CrPtS₄ in P2/m by rVV10 → min. Cr–1NN distance 2.391 Å, maximum first-shell Cr–neighbour separation r_max 2.403 Å
KLiMoO4 in Cm by MACE-MPA-0 (machine-learned potential) → atomic volume 18.3 Å³ per atom
disodium molybdate in Fd-3m, +1% uniaxial strain along [001] by r²SCAN → total energy per atom referenced to zero strain 0.387 meV per atom, σ (uniaxial, tension positive) 0.914 GPa
InGaAsBi in R3m by GGA-PBEsol → Hill shear modulus 22.04 GPa, Young's modulus E in the Hill approximation 57.29 GPa, stiffness matrix element C11 81.20 GPa, stiffness matrix element C12 34.48 GPa, stiffness matrix element C13 27.71 GPa, stiffness matrix element C33 87.04 GPa
CaMg₂Sb₂ in P-3m1, +1.2% uniaxial strain along [1-100] by PBE0@PBE → theoretical energy gap 1.94 eV
ZnPbO2 in P4mm, on the lattice of ZnSnO2 by DFT-LDA → theoretical minimum direct band gap 1.763 eV
calcite-type gallium orthoborate in R-3c, +2.4% biaxial strain in the (0001) plane by GGA-PBEsol → theoretical minimum direct band gap 3.685 eV
CrNaO₂ in R-3m, at 10 GPa by GGA-PBEsol → ⟨v_F⟩ 1.284 10⁵ m/s, highest spin magnetic moment among all atomic sites 2.310 Bohr magnetons